DFT results

[scalar-relativistic MP2] isolated neutral Ar–Zr atom pair, ΔE = E_pair − ΣE_atom, lowest electronic state identified (remark: not checked against measurements): interaction energy at a separation of 2.4 Å = 0.807 eV, interaction energy at a separation of 2.6 Å = 0.478 eV, interaction energy at a separation of 2.8 Å = 0.327 eV, interaction energy at a separation of 3 Å = 0.241 eV
[scalar-relativistic r²SCAN] isolated neutral Lu–Tl atom pair, ΔE = E_pair − ΣE_atom, lowest electronic state identified (remark: not checked against measurements; lacks spin-orbit coupling, which matters here): interaction energy at a separation of 2 Å = 4.781 eV, interaction energy at a separation of 2.2 Å = 1.255 eV, interaction energy at a separation of 2.4 Å = -0.473 eV, interaction energy at a separation of 2.6 Å = -1.247 eV
[transition-state theory on optB88-vdW//r²SCAN+rVV10] bare molybdenum(110), MoO2Cl2 adsorbed on a full inhibitor layer of C6H6 (bound by C6H6 → C6H5* + ½ H2; 2.6 per nm²), 1.54 nm² supercell (remark: not checked against measurements; it binds more strongly between the inhibitors; with estimated vibrations): activation energy of non-dissociative desorption at 400 °C (Arrhenius) = 1.36 eV, log10(k_des/s⁻¹) for molecular desorption at 250 °C = 5.1, log10(k_des/s⁻¹) for molecular desorption at 400 °C = 8.0, log10(k_des/s⁻¹) for molecular desorption at 550 °C = 9.9
[r²SCAN with semicore states] low-density amorphous InGaZnO4 (5.53 g/cm³), O atom (bonded to 3 Ga at 1.89 to 1.92 Å), quenched sample no. 4, free of defects (remark: such values missed their lab check; a learned potential made the glass): nuclear quadrupole coupling constant C_Q of ¹⁷O = 5.45 MHz